compound & space group & theory & result \\
\hline
La$_{4}$C & #221 & r²SCAN & volume 31.1 Å3/atom \\
LaNiAs & #194 & r2SCAN+rVV10 & bulk modulus K 107 GPa \\